Compound  Space group  Case  Method  Remark  Result
amorphous mixed oxide of indium, gallium and zinc in the atomic proportions 2:1:2  -  O atom (bonded to 1 In, 1 Ga and 1 Zn; 2.81 Å from the defect) at an O vacancy (charge +2; the missing O was bonded to 2 In, 1 Ga and 1 Zn; nearest metals Zn at 2.0 Å, Ga at 2.4 Å, In at 2.4 Å, In at 2.4 Å and Zn at 3.2 Å)  LAK on r2SCAN geometries  such values missed their lab check; a learned potential made the glass; includes a lasting rearrangement of the glass  nuclear quadrupole coupling constant C_Q of ¹⁷O 3.34 MHz
gaseous CuCp(thf)  -  name: (cyclopentadienyl)(tetrahydrofuran)copper  r2SCAN-D4//ωB97X-D3(BJ)  not checked against measurements; the ion is at best metastable; a dipole-bound anion wouldn't show in this basis  AEA to a weakly bound anionic complex of fragments 0.06 eV
atomic I adlayer on Si-terminated NiSi2(111)  -  supercell area of 1.15 nm²  harmonic free energies on r2SCAN+rVV10//rev-vdW-DF2  not checked against measurements; rough, and ignores reactions; a lower bound, as no denser layer was counted  thermodynamic equilibrium coverage (T = 200 °C, p = 10 Pa I2) 7.8 per nm²; thermodynamic equilibrium coverage (T = 300 °C, p = 10 Pa I2) 7.8 per nm²; thermodynamic equilibrium coverage (T = 400 °C, p = 10 Pa I2) 7.8 per nm²
amorphous HfO2 with 6.7 OH per 100 Å² of surface  -  tetrakis(ethylmethylamido)hafnium adsorbed on a full inhibitor layer of bis(dimethylamino)dimethylsilane (bound by SiMe2(NMe2)2 + H* → SiC4H12N* + C2H7N; 1.7 per nm²), surface cell area 1.19 nm²  transition-state theory on r2SCAN+rVV10  not checked against measurements; one patch of a glass that a learned potential made; with estimated vibrations  E_a(molecular desorption, 250 °C) in the Arrhenius rate law 0.91 eV; log10 of the prefactor of molecular desorption in s⁻¹ at 250 °C 20.4; log10 of the rate constant for non-dissociative desorption in s⁻¹ at 150 °C 9.6; log10 of the rate constant for non-dissociative desorption in s⁻¹ at 250 °C 11.7; log10 of the rate constant for non-dissociative desorption in s⁻¹ at 350 °C 13.0
a regular Ge-O bond near the interface of GeO2 on Ge(001)  -  1.4 Å into the amorphous GeO2 from interface 1, total charge 0, reaction: Ge-O + HF → Ge-F + H-O  r2SCAN + transition-state theory with a kT/h prefactor  one path at one site in one model; may include a change elsewhere in the stack; the bonds that change differ from those named; more than one step, with one saddle converged; the reactants have a lower arrangement; not checked against measurements  log₁₀ of the forward reaction rate (s⁻¹) including zero-point energy at 125 °C 7.0; log₁₀ of the forward reaction rate (s⁻¹) including zero-point energy at 400 °C 9.7
InGaZnO4  P2/m  vanadium (V, which isn't a vacancy) on Ga's site, Ga and Zn ordered in rows, charge +2, atom: O with 1 V at 1.71 Å and 2 Zn at 2.08 Å, 1.7 Å from the defect  DFT (r2SCAN)  -  ground-state Bader charge of O -1.07 e; Bader charge difference Δq of O (defective minus pristine crystal) 0.23 e
reaction Ir(MeCp)* + H* → Ir* + MeCpH* on Ir(211)  -  MeCpH: 1-methylcyclopentadiene  harmonic transition-state theory on rev-vdW-DF2  this method missed its lab check on barriers; the saddle is only one stage's, and another may be higher; the barrier may be too low, as DFT didn't follow the whole path; DFT didn't follow the whole path  log10 of the forward rate constant in s⁻¹ at 200 °C, per site at unit coverages -6.0; log10 of the forward rate constant in s⁻¹ at 300 °C, per site at unit coverages -3.0; log10 of the forward rate constant in s⁻¹ at 400 °C, per site at unit coverages -0.9; log10 of the backward rate constant in site⁻¹ s⁻¹ at 300 °C and unit coverages 1.4
gas-phase dissociative ionization e⁻ + Zr(CH2Ph)Cl3 → ZrCl3⁺ + CH2Ph + 2 e⁻  -  -  PBE0-D3(BJ)//ωB97X-D3(BJ)  not checked against measurements  E_th (thermochemical, 0 K) 10.45 eV
surface obtained by adsorbing 5.1 HBr per nm² on the bare (111) face of bixbyite-structured In2O3  -  1.78 nm² supercell  rev-vdW-DF2//r2SCAN+rVV10  a rebuilt layer, which a real surface needn't reach  ΔE_vac vs. the unmodified surface (referenced to the potential deep in the slab) 1.00 eV
the aqueous cleavage of the In-P bond of In(OH)2(H2O)-PH2 (a cluster model of InP) by acid hydrolysis with H3O⁺  -  3 further explicit waters, etchant at 1 mol/L, hydrolysis  DLPNO-CCSD(T)/CBS//B3LYP-D4 plus ωB97M-V/SMD solvation  this method missed its lab check; the metal has fewer neighbors than in many solids, so may react far more easily than its film; the metal may hold too few waters; ωB97M-V's barriers on metals are below measured ones  maximum Gibbs energy rise from the reactants or any minimum to a later transition state at 25 °C 98.4 kJ mol⁻¹; lg(k/s⁻¹) per bond from Eyring theory at 25 °C and c(etchant) = 1 mol/L -4.4
amorphous ternary oxide containing gallium and zinc in a mole ratio of 2 to 1  -  Ga atom (neighbours O at 1.87, 1.87 and 1.87 Å; nearest metal Ga at 2.75 Å; 4.92 Å from the defect) with the most spin in its sphere at an O vacancy (charge +1; the missing O was bonded to 3 Ga; nearest metals Ga at 1.5 Å, Ga at 2.2 Å, Ga at 2.6 Å, Zn at 3.3 Å and Ga at 3.3 Å)  DFT (r2SCAN)  a learned potential made the glass; this form is never the stable one in HSE06  s contribution to the local spin moment in the PAW sphere 0.081 electrons; p spin population ρ_p inside the atom's PAW sphere 0.095 electrons; spin-up minus spin-down d occupation in the atom's PAW sphere 0.011 electrons
gas-phase reaction Ga(OMe)3 + H2S → Ga(OMe)2(SH) + MeOH  -  -  ωB97M-V//PBE0-D3(BJ)  not checked against measurements  ΔH(298 K) of reaction -37.7 kJ mol⁻¹; ΔG (298 K, 1 bar) -42 kJ mol⁻¹; ΔG (500 K, 1 bar) -46 kJ mol⁻¹; ΔG (700 K, 1 bar) -51 kJ mol⁻¹
MoF6 adsorbed on Si0.5Ge0.5(100)-(2×1), with one Cl on each dimer atom  -  coverage 0.82 per nm², intact  HSE06-D3//r2SCAN+rVV10  not checked against measurements; the gap nearly closes, so it's sensitive to the cell and method; one random arrangement of the alloy  adsorption energy, defined as E(adsorbate/surface) − E(surface) − E(free adsorbate) -0.28 eV
cleavage of chlorine from surface-bound SiCl3, with SiCl2 and Cl both staying adsorbed, on tetragonal WSi2(112) terminated by silicon  -  -  rev-vdW-DF2  -  Si-Cl separation at the saddle point for the dissociating bond 2.60 angstrom; imaginary frequency of the transition state (magnitude, rigid slab) 24 cm^-1; q_Bader(ads) at the TS -0.67 e; change in forward activation energy on including zero-point energy -0.02 eV
bare W(110)  -  reaction [C2H3O2]* + Hf(NO3)4 → NO3* + [C2H3O2]Hf(NO3)3* at a full inhibitor layer of acetic acid (bound by AcOH → C2H3O2* + ½ H2; 7.4 per nm²), 1.48 nm² cell, gas at 10 Pa  transition-state theory on r2SCAN+rVV10  not checked against measurements; from a constrained structure, not a true saddle; the adsorbed precursor is ionized, so this holds only at about one per cell; with estimated vibrations  log10 of the pre-exponential factor for the reaction from the adsorbed state in s⁻¹ at 250 °C 11.2; log10(k/s⁻¹) from the adsorbed state at 250 °C -28.8
the reaction Pt(acac)2(g) + SiH3N(CH3)2(g) → PtSi(s) + 2 CH3C(O)CHCCH2(g) + CH3NCH2(g) + H2(g) + 2 H2O(g)  -  acac: acetylacetonate  RPBE//rev-vdW-DF2  this method missed its lab check, putting depositions too far uphill  electronic energy of reaction 1.65 eV; Δ_rG at 200 °C, p_i = 1 bar for every gas -1.82 eV; Δ_rG at 300 °C, p_i = 1 bar for every gas -2.48 eV; Δ_rG at 400 °C, p_i = 1 bar for every gas -3.13 eV
single H2O inserted into amorphous In-Ga-Zn oxide (1:3:2 cation ratio) as an intact molecule or an OH pair  -  -  DD-PBE0  a learned potential made the glass; not checked against measurements, and a related check on crystals missed  standard deviation over sites beside voids of the energy as two hydroxyls less that as the whole molecule 0.44 eV
CH2CHC(O)CHCHC adsorbed on Rh(211)  -  -  r2SCAN+rVV10//rev-vdW-DF2  the same calculation in rev-vdW-DF2 missed its lab check; the slab's lower magnetic state isn't used  ΔE_form with CH4, H2O and H2 gases as the energy reference 5.57 eV
carbon (C)  Fd-3m  ordered alloy with Sn substituting for 1 of 16 C atoms, neutral C15Sn supercell, space group F-43m, uniaxial tension along [111], all other stress components relaxed  DFT (r2SCAN)  -  energy relative to the unstrained structure at 1% tensile strain 1.2 meV atom⁻¹; energy relative to the unstrained structure at 2.5% tensile strain 6.8 meV atom⁻¹; energy relative to the unstrained structure at 3.8% tensile strain 14.0 meV atom⁻¹; energy relative to the unstrained structure at 4.4% tensile strain 18.1 meV atom⁻¹; energy relative to the unstrained structure at 5% tensile strain 22.4 meV atom⁻¹; energy relative to the unstrained structure at 5.6% tensile strain 26.7 meV atom⁻¹
gas-phase reaction TiCl4 + cyclo[CH2SiH2CH2SiH2] → Ti(CH2SiH2CH2SiH2Cl)Cl3  -  second reactant: a molecular model of a carbosilane ring of two Si; surface modeled: a low-k organosilicate  r2SCAN-D4//ωB97X-D3(BJ)  not checked against measurements; another of the model's groups binds in the highest saddle, which may lie too low  enthalpy of the singlet transition state relative to the separated reactants at 298 K 125.6 kJ mol⁻¹
bare Ru(0001) slab  -  F atom (bonded to W, and to Ru of the surface; F-W 1.99 Å, F-surface Ru 2.25 Å; one of 3 alike) of intact adsorbed WF6, coverage 0.99 × 10¹⁴ cm⁻²  PBEsol ΔSCF on r2SCAN+rVV10 geometries  its lab check passed, but had no case like this  F 1s core-level binding energy (CLBE, Fermi-level reference, aligned to one measured peak) 684.15 eV
Si-substituted HfO2 (monoclinic, P21/c) with a Si cation fraction of 12.5%  -  fully relaxed Hf28Si4O64 supercell, one special quasi-random structure  hybrid DFT (HSE06)  not checked against measurements; the monoclinic phase is strongly distorted  mean optical dielectric constant 4.14
amorphous SiO2 with 4.1 OH per 100 Å² of surface  -  1,3-diisopropylimidazol-2-ylidene adsorbed, surface cell area 1.45 nm²  rev-vdW-DF2//r2SCAN+rVV10  not checked against measurements; one patch of a glass that a learned potential made; the slab has a lower form  adsorption energy for molecular (undissociated) adsorption, negative if favorable -1.61 eV
bare (001)-oriented monoclinic WO3 surface  -  ordered monolayer of the thiol C12H10S (R-SH → RS* + H*, R = biphenyl-4-yl, H* on a surface anion)  r2SCAN+rVV10 on rev-vdW-DF2 geometries  this kind of calculation missed its lab check; at one density or more, protons moved, so the layer isn't quite the equation's product  energetically most favourable coverage on a per-molecule basis, of 1.84 and 3.69 3.69 molecules/nm²
amorphous MoO3 with 4.1 × 10¹⁴ OH/cm² (model of Mo native oxide)  -  inhibitor layer of butylphosphonic acid (bound by BuPO3H2 + OH* → PC4H10O3* + H2O), surface cell area 1.46 nm²  ωB97M-V//r2SCAN+rVV10  r2SCAN+rVV10 missed its lab check on layers' densities and losses; one patch of a glass that a learned potential made; sensitive to the site; some protons have moved  reaction energy per newly adsorbed molecule as the surface density rises from 0 to 0.7 molecules/nm² -0.83 eV; reaction energy per newly adsorbed molecule as the surface density rises from 0.7 to 1.4 molecules/nm² -0.93 eV; reaction energy per newly adsorbed molecule as the surface density rises from 1.4 to 2 molecules/nm² -1.11 eV; reaction energy per newly adsorbed molecule as the surface density rises from 2 to 2.7 molecules/nm² -0.11 eV; reaction energy per newly adsorbed molecule as the surface density rises from 2.7 to 3.4 molecules/nm² -0.97 eV
NH2/NH-terminated amorphous Si3N4 (4.3 NH2/nm², 4.3 NH/nm²)  -  reaction [C6H4N3]* + Ru(EtCp)2 → EtCp* + [C6H4N3]Ru(EtCp) (Ru(EtCp)2 = bis(ethylcyclopentadienyl)ruthenium) at a full inhibitor layer of benzotriazole (bound by benzotriazole + NH2* → C6H4N3* + NH3; 3.4 per nm²), 10 Pa gas pressure, 1.16 nm² cell  transition-state theory on optB88-vdW//r2SCAN+rVV10  not checked against measurements; from a constrained structure, not a true saddle; its edge-sharing tetrahedra may be unusually reactive; one patch of a glass that a learned potential made; the slab has a lower form; with estimated vibrations  log10(k/s⁻¹) from the adsorbed state at 250 °C -67.0
cubic copper (Cu)  Fm-3m  foreign Ag atom on the (111) crystal face, fcc-site adsorption of Ag on the 12.4 Å wide terraces of unreconstructed (557), A steps ({100} microfacets), 1 adatom per 7.6 Å of step  DFT (PBEsol)  converged only to about 0.04 eV  WF shift vs. the pristine surface -0.36 eV
free-standing wz-GaN(10-10) (bulk space group P6_3mc, thickness of 6 cation layers)  -  2×1 supercell, 2 NH3 adsorbed on each surface per 33 Å² cell  r2SCAN+rVV10  not checked against measurements; sensitive to the arrangement of H; the k-mesh can miss a band edge  IP (average of both sides) 5.36 eV; electron affinity averaged over both surfaces 2.75 eV; calculated bandgap energy (counting any surface states) 2.6 eV
amorphous In-Ga-Zn oxide (In:Ga:Zn = 3:2:1)  -  H atom (neighbours In at 2.45 Å (which has 4 O); nearest O at 2.40 and 2.61 Å; H at 0.766 Å) at an O vacancy holding two H (charge +1; as H2; the missing O was bonded to 2 In, 1 Ga and 1 Zn; nearest metals Ga at 2.0 Å, Zn at 2.6 Å, In at 2.8 Å, In at 3.1 Å and In at 3.6 Å)  HSE06 on r2SCAN geometries  not checked against measurements; a learned potential made the glass; it may ionize in a larger cell; this form is never the stable one in HSE06  ¹H isotropic hyperfine parameter a 129 MHz; ¹H A-tensor principal value (smallest by absolute value) 127 MHz; principal ¹H hyperfine coupling constant of intermediate magnitude 128 MHz; ¹H hyperfine coupling tensor principal component (largest in magnitude) 133 MHz
gas-phase dissociative ionization e⁻ + OSiMe3 → Si(O)Me2⁺ + CH3 + 2 e⁻  -  parent molecule: trimethylsiloxyl radical  CCSD(T)//ωB97X-D3(BJ)  not checked against measurements  E_th (thermochemical, 0 K) 10.57 eV
amorphous TiO2 with 4.1 OH per nm²  -  reaction O-[C3H9Si]* + MoO2Cl2 → O-MoOCl2(O[C3H9Si])* at a full inhibitor layer of (dimethylamino)trimethylsilane (bound by SiMe3(NMe2) + H* → SiC3H9* + C2H7N; 3.4 per nm²), less one molecule per cell,, 1.46 nm² cell, gas at 10 Pa  transition-state theory on rev-vdW-DF2//r2SCAN+rVV10  not checked against measurements; one patch of a glass that a learned potential made; with estimated vibrations  log10(k/s⁻¹) from the adsorbed state at 400 °C 1.3
MoO2F2/H2O thermal ALD process for Mo on Mo(110)  -  doses: 10 Pa for 2 s then 100 Pa for 10 s, with 5 s purges  a mean-field microkinetic model on optB88-vdW//rev-vdW-DF2 (worse than guessing on published processes)  this model missed its lab check; saturation is unsure, as dense layers rebuild the surface; no growth of Mo, with solid MoO2 favoured; that may be false, as this functional puts deposition too far uphill  net Mo atom uptake per ALD cycle at 100 °C 0.00 atoms/nm²; net Mo atom uptake per ALD cycle at 200 °C 0.00 atoms/nm²; net Mo atom uptake per ALD cycle at 300 °C 0.00 atoms/nm²; net Mo atom uptake per ALD cycle at 400 °C 0.00 atoms/nm²